{"formula": "monoclinic hafnia", "case": "tungsten–tin complex (WHf–SnHf), charge +1, spin 1/2, about C1 symmetry, nucleus: O with 1 W at 2.01 Å and 2 Hf at 2.17 to 2.24 Å, 2.01 Å from the atom with the most spin", "xc": "r²SCAN on HSE06 geometries", "¹⁷O quadrupole coupling constant [MHz]": -2.94, "∫(ρ↑ − ρ↓) dV over the atom's Voronoi cell [electrons]": 0.043}
{"formula": "α-aluminum oxide", "case": "silver interstitial (Ag_i), charge +2, spin 1/2, about Ci symmetry, nucleus: O with 4 Al at 1.92 to 2.10 Å and 1 Ag at 2.07 Å, 2.07 Å from the atom with the most spin, mean of 4 alike", "xc": "PBEsol on HSE06 geometries", "remark": "the sign means little, as η is near 1", "¹⁷O quadrupole coupling constant [MHz]": 2.67}